First-principles data

Within HSE06 ΔSCF, an O atom (bonded to 2 Hf at 2.13 to 2.22 Å and 2 Zr at 2.20 to 2.26 Å; 4.9 Å from the defect's centre; 2.4 Å into the orthorhombic Hf0.5Zr0.5O2 from the interface) at an O vacancy (charge 0; 2.1 Å into the amorphous SiO2 from the interface) in a stack of orthorhombic-phase (100) Hf0.5Zr0.5O2 on top of a-SiO2 (remark: atoms' shifts narrowly missed their lab check; one small model of the interface; the alloy is an ordered stand-in) is found to have a core-level O 1s binding-energy shift (relative to the same atom without the defect) of -0.02 eV.
Within r2SCAN+rVV10, HfCp2Me2 adsorbed on diamond(100)-(2×1), with one H on each dimer atom (coverage 0.99 per nm², intact) is found to have a shortest nonbonded distance from adsorbate H to surface H of 2.15 Å.
Within ωB97M-V//ωB97X-D3(BJ), the gas-phase ion-pair formation e⁻ + SiCpCl → SiCp⁺ + Cl⁻ + e⁻ (remark: not checked against measurements) is found to have a thermochemical threshold energy at 0 K of 5.81 eV.
Co on the Zr site in baddeleyite (ZrO2) (global-minimum configuration found for each charge state) was studied in DFT-HSE06 (remark: the supercell may bias an open shell's anisotropy; not checked against measurements), where its slope of the formation energy with tensile biaxial strain in the (001) plane (charge -2, Fermi level at the valence band top) equals -82 meV/% and its slope of the formation energy with tensile strain under uniaxial stress along [100] (charge -2, Fermi level at the valence band top) equals -79 meV/%.
Within DFT-PBEsol, Sb_4 cluster on the clean m-HfO2(-111) surface (lowest-energy structure found, unreacted with the surface) (remark: the same calculation in r2SCAN+rVV10 missed its lab check) is found to have a binding energy per atom against isolated adatoms (positive if bound) of 1.50 eV, an energy to detach one atom as an isolated adatom of 2.00 eV, a binding energy per atom against free atoms (positive if bound) of 2.77 eV and an energy to split into adsorbed clusters of 2 and 2 atoms of 1.79 eV.
Within r2SCAN+rVV10, BCl3 adsorbed on bare TiN(100) (coverage 0.86 per nm², intact) is found to have a shortest bond from adsorbate Cl to surface Ti of 2.49 Å, a shortest bond from adsorbate B to surface N of 1.47 Å and a largest change in B-Cl bond length on adsorption of 0.246 Å.
Within RPBE//rev-vdW-DF2, BC adsorbed on Ru(0001) (remark: the same calculation in rev-vdW-DF2 missed its lab check) is found to have a formation energy (against BH3(g), CH4(g) and H2(g)) of 0.67 eV.
Within B2GP-PLYP-D3(BJ)//ωB97X-D3(BJ), the gas-phase ion-pair formation e⁻ + RuOF2 → RuOF⁺ + F⁻ + e⁻ (remark: not checked against measurements) is found to have a thermochemical threshold energy at 0 K of 9.86 eV.
Within optB88-vdW//rev-vdW-DF2, MoCl4 adsorbed on Si-terminated Mo3Si(110) (remark: the same calculation in rev-vdW-DF2 missed its lab check) is found to have an adsorption energy (negative if bound) of -3.21 eV and a formation energy (against Mo(s), HCl(g) and H2(g)) of -4.01 eV.
Interstitial Cl in TiAl3 in I4/mmm (under 1 bar of Cl2, if no compound forms) was studied in r2SCAN+rVV10 on rescaled r2SCAN geometries (remark: not checked against measurements), where its log10 of the solubility in Cl atoms per host atom (100 °C) equals -53.1, its log10 of the solubility in Cl atoms per host atom (400 °C) equals -31.6 and its log10 of the solubility in Cl atoms per host atom (800 °C) equals -21.6.
Within RPBE//rev-vdW-DF2, the reaction Si2Cl6* → SiCl2SiCl3* + Cl* on Si-terminated TaSi2(10-12) (remark: the reactant is unbound in this method, so this means little) is found to have an activation barrier from the adsorbed reactant of 0.74 eV.
the reaction Ti(Cp)* → Ti(cyclo[CCHCHCHCH])* + H* on Si-terminated TiSi(210) (axes b < c < a) was studied in r2SCAN+rVV10//rev-vdW-DF2 (remark: the same calculation in rev-vdW-DF2 missed its lab check; the barrier may be too low, as DFT didn't follow the whole path), where its activation barrier from the adsorbed reactant equals 1.09 eV.
Within DFT-r2SCAN, a freestanding [100]-oriented nanowire, 0.78 nm in diameter, of NbP in I4_1md (modeled as a periodic Nb5P5 cell of 10 atoms) (remark: not checked against measurements) is found to have an excess energy over the bulk crystal (0 K) of 1.038 eV/atom and an excess energy per nominal surface area (0 K) of 2.02 J/m².
Pt on the Si site in zinc blende GeSi (ordered approximant, zero net defect charge) was studied in PBEsol (partly with r2SCAN force constants) + T-matrix and Boltzmann transport (remark: the same calculation in r2SCAN missed its lab check; may not be converged in the phonon mesh; rough, as its electronic state depends on the k-points; the real, disordered material conducts heat much less well; rough, as an atom is too loosely held to be harmonic; the force constants are rough), where its lattice thermal conductivity at 300 K (1e17 defects/cm³) equals 106 W/(m K), its lattice thermal conductivity at 300 K (1e18 defects/cm³) equals 91.5 W/(m K), its lattice thermal conductivity at 300 K (1e19 defects/cm³) equals 54.1 W/(m K), its lattice thermal conductivity at 300 K (1e20 defects/cm³) equals 17.2 W/(m K) and its lattice thermal conductivity at 300 K (1e21 defects/cm³) equals 3.27 W/(m K).
Within PBE0-D3(BJ)//ωB97X-D3(BJ), the gas-phase dissociative electron attachment e⁻ + HfCl(NH2)2 → HfCl(NH2)⁻ + NH2 (remark: not checked against measurements) is found to have a thermochemical threshold energy at 0 K of 3.78 eV.
the aqueous [Ti(C6H5O7)(OH)3]²⁻ ion (distorted octahedral, singlet, ligand bound by 1 alcohol O and 2 carboxyl O, protonated at carboxyl O; ligand, in any protonation state: citrate) was studied in ωB97M-V/SMD//B3LYP-D4 with no outer waters, where its intrinsic atomic orbital charge on Ti equals 1.45 e, its intrinsic atomic orbital charge on the citrate ligand equals -2.13 e, its mean intrinsic atomic orbital charge per hydroxide ligand equals -0.44 e and its intrinsic atomic orbital charge on the most positive H equals 0.394 e.
SiH overlayer on Pt(111) (lateral cell area: 1.29 nm²) was studied in optB88-vdW//rev-vdW-DF2, where its mean formation energy per adsorbate (0.8 per nm², against SiH4(g) and H2(g)) equals -2.16 eV, its mean formation energy per adsorbate (2.3 per nm², against SiH4(g) and H2(g)) equals -2.08 eV, its mean formation energy per adsorbate (4.7 per nm², against SiH4(g) and H2(g)) equals -2.04 eV and its mean formation energy per adsorbate (5.4 per nm², against SiH4(g) and H2(g)) equals -1.98 eV.
Within HSE06 on r2SCAN geometries, a Zn atom (neighbours O at 1.88, 1.90, 2.05 and 2.23 Å; nearest metal Zn at 3.01 Å; 3.4 Å from the defect) at an O vacancy holding one H (charge 0; as H on metal; the missing O was bonded to 2 Ga and 1 Zn; nearest metals Zn at 1.8 Å, Ga at 1.9 Å, Zn at 2.5 Å, Ga at 2.8 Å and Ga at 3.3 Å) in amorphous gallium-zinc oxide (1:1 Ga:Zn) (remark: not checked against measurements; a learned potential made the glass; the isotropic part lacks core polarization; this form is never the stable one in HSE06) is found to have an isotropic ⁶⁷Zn hyperfine coupling of 9.8 MHz, a principal ⁶⁷Zn hyperfine value (smallest in size) of 9.2 MHz, a principal ⁶⁷Zn hyperfine value (middle in size) of 9.5 MHz and a principal ⁶⁷Zn hyperfine value (largest in size) of 10.8 MHz.
Within DFT-r2SCAN, wurtzite Al0.75Sc0.25N with Ga on 16.7% of the cation sites ((0001) film at +2% biaxial strain, one quasi-random Al28Sc12Ga8N48 cell, uniform polarization reversal through the layered hexagonal structure) is found to have a spontaneous polarization (half the charge switched along c) of 107.9 μC/cm².
the reaction Al(Cp)* → Al* + (Cp)* on Al-terminated γ-TiAl(110) was studied in RPBE//rev-vdW-DF2 (remark: may include the slab's own magnetism), where its activation barrier from the adsorbed reactant equals 1.15 eV and its energy of the transition state relative to the gas-phase reactant equals -0.24 eV.
Within B2GP-PLYP-D3(BJ)//ωB97X-D3(BJ), gaseous IrF (name: iridium monofluoride) (remark: not checked against measurements; includes a large, rough spin-orbit shift) is found to have a vertical ionization energy of 9.47 eV, an adiabatic ionization energy of 9.43 eV, a vertical electron affinity of 1.58 eV and an adiabatic electron affinity of 1.75 eV.
Within LAK, N on O's site in a stack of monoclinic ZrO2(010) between TiN(001) electrodes (3.4 Å from the electrode's outer plane at interface 1, in the monoclinic ZrO2, at a site bonded to 1 Ti + 2 Zr, 9.2×10¹³ per cm²) (remark: one site in one model; the defect moves or rebonds away from this site; another form of the defect shifts it differently; includes a wider rearrangement of the stack; only its sign was checked against measurements) is found to have a shift of the electron barrier (positive if the effective work function rises) of 0.33 eV.
An O atom (bonded to 1 In and 2 Ga; 2.59 Å from the defect) at interstitial H (charge -1; as H on metal; nearest metals In at 1.7 Å, Ga at 2.7 Å, Zn at 3.0 Å, Zn at 3.3 Å and Ga at 3.5 Å) in InGaZnO4 in a low-density amorphous state at 5.24 g/cm³ was studied in HSE06 on r2SCAN geometries (remark: such values missed their lab check; a learned potential made the glass; usually not the lowest form at this charge), where its quadrupole coupling C_Q of ¹⁷O equals 6.34 MHz.
Within ωB97X-D3(BJ), the gas-phase insertion WCl5 + SiF2 → W(SiClF2)Cl4 is found to have a W-Cl distance (reacting bond in the first reactant) of 2.30 Å, a W-Cl Mayer bond order (reacting bond in the first reactant) of 1.10 and a Hirshfeld charge on the W in the first reactant of 0.51 e.
Within DFT-HSE06, interstitial Ag in 3C-SiC in F-43m (remark: a lower state may be missing; a further charge may be stable; this method missed its lab check) is found to have a lowest stable charge of 0.00 e.
Within DFT-r2SCAN, Ni on the Al site in RhAl in Pm-3m (remark: not checked against measurements; it's magnetic in only some functionals) is found to have a formation energy relative to that of Ni's most stable site (extreme Rh-rich limit, where a native defect costs no energy) of 0.00 eV, a formation energy relative to that of Ni's most stable site (extreme Al-rich limit, where a native defect costs no energy) of 1.97 eV and a formation energy relative to that of Ni's most stable site (chemical potentials midway between their two extremes) of 0.34 eV.
Within DFT-PBEsol, the band of the torsion of OH bonded to Si (one mode per cell) at the reacting site before the step O-HfCl3* + N2H4 → O-HfCl2(NHNH2)* + HCl (earlier: HfCl4 binds at O-H and loses Cl as HCl) on alpha-cristobalite SiO2 (101) surface carrying 4.9 × 10¹⁴ single silanols/cm² (A_cell = 1.6 nm²) (remark: not checked against measurements) is found to have an infrared intensity (per cell, field normal to the surface) of 4.6 km/mol.
Within HSE06 (partly with r2SCAN force constants) + T-matrix and Boltzmann transport, Ta on the Zn site in wurtzite ZnO in P6_3mc (q = +3, defect density 1×10²⁰ cm⁻³, without phonon-carrier scattering, orientational average) (remark: the same calculation in r2SCAN missed its lab check on dopants that give free carriers; the defect's scattering is probably a little low) is found to have a lattice thermal conductivity at 300 K (free paths limited by boundaries to 20 nm) of 7.29 W/(m K), a lattice thermal conductivity at 300 K (free paths limited by boundaries to 100 nm) of 11.2 W/(m K) and a lattice thermal conductivity at 300 K (free paths limited by boundaries to 1000 nm) of 16.0 W/(m K).
Within RPBE//PBE0-D3(BJ), the gas-phase reaction Ta2F10 → 2 TaF5 (remark: not checked against measurements) is found to have a dissociation enthalpy at 298 K of 25.7 kJ/mol.
Within RPBE + transition-state theory with r2SCAN vibrations, the nickel vacancy at the aluminum-terminated (111) face of NiAl in the CsCl structure (bulk-terminated, minimum-surface-energy termination) (remark: the same calculation in r2SCAN missed its lab check on pure metals' adatoms; this ideal face wouldn't be stable in equilibrium) is found to have a log10 of the defect's own diffusion coefficient in cm²/s at 300 °C of -15.6, a log10 of the surface mass-transport diffusivity δD in cm³/s at 100 °C (stoichiometric crystal) of -44.6, a log10 of the surface mass-transport diffusivity δD in cm³/s at 300 °C (stoichiometric crystal) of -31.9 and a log10 of the surface mass-transport diffusivity δD in cm³/s at 400 °C (stoichiometric crystal) of -28.3.
the NH3 + Si(OH)(NH2)2(NHSiH3) reaction yielding SiH3(NH2) + Si(OH)(NH2)3 in water (purely implicit solvation in pure water, undissociated molecules at 1 M) was studied in r2SCAN-D4/SMD//B3LYP-D4 (remark: checked against only a few measurements), where its Gibbs energy of reaction at 25 °C equals 10.9 kJ/mol.
Within HSE06 on r2SCAN geometries, an O atom (bonded to 1 Ga and 3 Zn at 1.87 to 2.06 Å) in amorphous multicomponent oxide with In, Ga and Zn cations in a mole ratio of 1:1:4 (undefected host, quenched structure no. 4) (remark: such values missed their lab check; a learned potential made the glass) is found to have a quadrupole coupling C_Q of ¹⁷O of -3.48 MHz.